formula; system; functional; remark; initial-state Zn 1s binding-energy shift (relative to its element's mean in the defect-free film) [eV]; initial-state Zn 1s binding-energy shift (relative to the same atom without the defect) [eV]
amorphous gallium-zinc oxide (1:5 Ga:Zn); "Zn atom (neighbours O at 1.90, 1.92, 1.96 and 2.38 Å; nearest metal Zn at 2.58 Å; 2.24 Å from the defect) at an O vacancy (charge +2; the missing O was bonded to 4 Zn; nearest metals Zn at 1.6 Å, Zn at 1.9 Å, Zn at 2.2 Å, Zn at 2.5 Å and Zn at 3.1 Å)"; r2SCAN; "not checked against measurements; a learned potential made the glass; includes a lasting rearrangement of the glass; without the cell's charged background, about 0.2 eV higher per unit of positive charge; with the core hole its sign may differ"; 0.78; 0.75